Computed values

NbNF (P4/mmm)
functional: DFT (r2SCAN)
modulus of rigidity (G): 123 GPa
modulus of elasticity in tension: 314 GPa